Simulation summary

| compound | space group | case | method | remark | result |
|---|---|---|---|---|---|
| reaction 1/4 [Al(CH3)2Cl]2(g) + 1/4 [CuCl]4(g) → Cu(s) + 1/2 AlCl3(g) + CH3(g) | - | - | r2SCAN+rVV10//rev-vdW-DF2 | this method missed its lab check, putting depositions too far uphill | electronic reaction energy 0.80 eV; reaction free energy with each gas at 1 bar (200 °C) 0.07 eV; reaction free energy with each gas at 1 bar (300 °C) -0.05 eV; reaction free energy with each gas at 1 bar (400 °C) -0.18 eV |
| Al | Fm-3m | pair of substitutional molybdenum (replacing aluminum) and interstitial hydrogen atoms, 108-site supercell, pair separation 4.35 Å, 1 common host neighbor, H coordinated by 4 Al | RPBE on rescaled r2SCAN geometries | not checked against measurements; may not be converged with the k-mesh | binding energy (positive if they attract) -0.020 eV |
| orthorhombic (Pca2_1) Hf0.5Zr0.5O2(001) ferroelectric capacitor with W(110) electrodes at zero bias | - | 8-cation-plane ordered-alloy film, bcc W electrodes strained to the film's in-plane lattice, abrupt monodomain model, P referenced to cubic fluorite, top electrode's interfacial plane replaced by Ti, polarization directed toward the top interface | LDA on r2SCAN+rVV10 geometries | the same calculation in HSE06 missed its lab check; a band edge is near the Fermi level in r2SCAN+rVV10, so carriers may spill into the film; electrons in the film probably pin an interface's barrier | electron barrier (interface that the polarization points away from) 1.09 eV; electron barrier (interface that the polarization points toward) 0.23 eV; hole barrier (interface that the polarization points away from) 2.88 eV; hole barrier (interface that the polarization points toward) 3.73 eV |
| HfO2 | Pca21 | Si on Hf's site next to Zr on Hf's site, charge 0, C1 symmetry | r²SCAN | - | mean distance from Si to 2 O neighbours (for the defect's Si) 1.755 Å; net spin moment 0 μB |
| monoclinic ZrO2 | P21/c | Pt(Zr) center, N↑ − N↓ equivalent to 1 μB at q = -3 and 0 μB at q = -4, higher-lying local minimum at q = -3 | HSE06 | it has rearranged away from the named sites; one charge is never the lowest (negative U); such barriers missed their lab check, and real ones can be far lower | classical capture barrier from the configuration-coordinate curves (electron capture at charge -3) 0.01 eV; Marcus capture barrier (electron capture at charge -3) 0.02 eV |
| amorphous Si3N4 with 4.3 NH2/nm² and 4.3 NH/nm² | - | band of the Hf-Cl stretch of Cl bonded to Hf (mixed with the Hf-N stretch of NH2 bonded to Hf and Si; one mode per cell) at the reacting site after the step N-H* + HfCl4 → N-HfCl3* + HCl, cell covering 1.2 square nanometres | PBEsol | not checked against measurements; one small patch, and a learned potential made the glass; the product may have lower forms; less sure, as it couples to atoms that were held | infrared intensity (per cell, field normal to the surface) 26 km/mol |
| luzonite AlGa3As4 | - | Ni(Ga) center, atomically ordered alloy | DD-RSH-CAM | may be too deep; less sure for a partly filled d or f shell; this method missed its lab check | transition level above valence band (0/-1) 0.03 eV; transition level below conduction band (0/-1) 1.86 eV |
| wurtzite GaN | P63mc | N(i)–N(i) complex, C1-symmetric defect with net charge 0 | PBEsol at r2SCAN's lattice | - | bond length N-N (the shortest at the defect) 1.244 Å |